Computed values

amorphous InGaZnO4 of low density (5.53 g/cm³), In atom (neighbours O at 2.06, 2.08, 2.08 and 2.09 Å; nearest metal In at 3.16 Å; 2.26 Å from the defect) at an O vacancy (charge +2; the missing O was bonded to 1 In, 1 Ga and 1 Zn; nearest metals Ga at 2.0 Å, Zn at 2.1 Å, In at 2.3 Å, Ga at 2.6 Å and Ga at 3.3 Å) | HSE06 ΔSCF on r2SCAN geometries (remark: not checked against measurements; a learned potential made the glass; includes a lasting rearrangement of the glass; without the cell's charged background, about 0.2 eV higher per unit of positive charge) | In 3d XPS binding energy shift vs. the mean over In atoms in the defect-free film: 0.84 eV